DFT results

* mercury cadmium sulfide (Hg3Cd2S5) (space group R3m): r2SCAN+rVV10 crystal density 6.899 g/cm^3, mean nearest-neighbor separation 2.531 Å, unit-cell edge length a 4.138 Å, c 48.05 Å, mean distance d_avg of the 3 nearest atoms from the Hg site 2.524 Å
* Mg3Y3PtAuAl (space group P-6): PBEsol crystal density 6.347 g/cm^3, mean nearest-neighbor separation 2.834 Å, unit-cell edge length a 7.673 Å, c 3.893 Å, mean distance d_avg of the 6 nearest atoms from the Au site 2.738 Å
* rubidium silver zirconium selenide (Rb2Ag2ZrSe4) (space group C222): HSE06 crystal density 4.712 g/cm^3, mean nearest-neighbor separation 2.819 Å, unit-cell edge length a 6.306 Å, lattice parameter b 14.12 Å, c 6.284 Å, mean distance d_avg of the 4 nearest atoms from the Zr site 2.540 Å
* Mg-Al compound Mg3Al (space group I4/mmm): r²SCAN crystal density 2.015 g/cm^3, mean nearest-neighbor separation 3.070 Å, unit-cell edge length a 4.366 Å, c 8.636 Å, mean distance d_avg of the 12 nearest atoms from the Mg site 3.076 Å
* lanthanum iridium gallium silicide (LaIrGaSi) (space group Cmcm): PBEsol crystal density 8.997 g/cm^3, mean nearest-neighbor separation 2.636 Å, unit-cell edge length a 4.284 Å, lattice parameter b 17.40 Å, c 4.249 Å, mean distance d_avg of the 5 nearest atoms from the Ir site 2.445 Å
* iron silver sulfide (Fe2AgS4) (space group Fd-3m): r²SCAN (remark: not the ground state) crystal density 4.833 g/cm^3, mean nearest-neighbor separation 2.327 Å, unit-cell edge length a 9.851 Å, mean distance d_avg of the 6 nearest atoms from the Fe site 2.313 Å
* Cs2MgGe (space group Cmcm): r²SCAN crystal density 3.517 g/cm^3, mean nearest-neighbor separation 3.279 Å, unit-cell edge length a 11.82 Å, lattice parameter b 8.622 Å, c 6.720 Å, mean distance d_avg of the 2 nearest atoms from the Ge site 2.602 Å
* Rh-In compound RhIn3 (space group Cmcm), at 4 GPa: r²SCAN crystal density 9.309 g/cm^3, mean nearest-neighbor separation 2.740 Å, shortest interatomic distance involving Rh 2.728 Å
* Sc2GeS (space group P3m1): r²SCAN crystal density 4.116 g/cm^3, mean nearest-neighbor separation 2.667 Å, unit-cell edge length a 3.715 Å, c 13.14 Å, mean distance d_avg of the 6 nearest atoms from the S site 2.664 Å
* Ba2Sr2LiZn (space group Amm2): r²SCAN crystal density 3.235 g/cm^3, mean nearest-neighbor separation 3.279 Å, unit-cell edge length a 4.920 Å, lattice parameter b 4.758 Å, c 22.90 Å, mean distance d_avg of the 6 nearest atoms from the Sr site 3.506 Å
* gold nickel indium antimonide (AuNi2InSb) (space group P3m1): r²SCAN crystal density 10.77 g/cm^3, mean nearest-neighbor separation 2.590 Å, unit-cell edge length a 4.246 Å, c 5.441 Å, mean distance d_avg of the 11 nearest atoms from the Au site 2.869 Å
* tantalum iron phosphide (TaFe2P2) (space group P-3m1): r²SCAN crystal density 9.022 g/cm^3, mean nearest-neighbor separation 2.226 Å, unit-cell edge length a 3.586 Å, c 5.862 Å, mean distance d_avg of the 4 nearest atoms from the Fe site 2.152 Å
* AsTe (space group Fm-3m), -0.5% uniaxial strain along [001]: r²SCAN crystal density 6.559 g/cm^3, mean nearest-neighbor separation 2.937 Å, shortest As–X distance (X in the first shell) 2.937 Å, maximum distance from As to its first-shell neighbors 2.955 Å, mean transverse strain ε_trans 0.093 %
* manganese telluride (space group I4/m): r²SCAN crystal density 5.611 g/cm^3, mean nearest-neighbor separation 2.823 Å, unit-cell edge length a 10.33 Å, c 4.054 Å, mean distance d_avg of the 7 nearest atoms from the Mn site 2.898 Å [experiment: MnTe (hexagonal, P63/mmc): density 6.2 g/cm³]
* MgMn4SeTe4 (space group R3m): r²SCAN crystal density 4.425 g/cm^3, mean nearest-neighbor separation 2.703 Å, unit-cell edge length a 4.457 Å, c 54.54 Å, mean distance d_avg of the 4 nearest atoms from the Mn site 2.720 Å
* Cs3SbO4 (space group Imm2): HSE06 crystal density 4.451 g/cm^3, mean nearest-neighbor separation 2.232 Å, unit-cell edge length a 6.722 Å, lattice parameter b 9.207 Å, c 7.047 Å, mean distance d_avg of the 4 nearest atoms from the Sb site 1.886 Å